First-principles data

With PBEsol on rescaled r2SCAN geometries, we obtain for one C atom captured by the Ti monovacancy in N1 Ti2 (P42/mnm, no. 136) (C with 6 Ti and 1 N neighbors) (remark: not checked against measurements; the lowest interstitial has a host atom off its site, which may take a high barrier to reach; in the undisturbed crystal it would dissolve less, bind to vacancies much more strongly and perhaps move faster) a binding energy of interstitial carbon to the vacancy excluding ZPE (positive for attraction) of 0.21 eV and an energy released when the vacancy captures an interstitial C atom (positive if exothermic, with r²SCAN zero-point correction) of 0.21 eV.

With PBEsol on rescaled r2SCAN geometries, we obtain for C trapped at a vacancy of Cu in CuAl2 (I4/mcm) (C next to 5 Al) (remark: not checked against measurements) a binding energy of interstitial carbon to the vacancy excluding ZPE (positive for attraction) of 0.38 eV and an energy released when the vacancy captures an interstitial C atom (positive if exothermic, with r²SCAN zero-point correction) of 0.38 eV.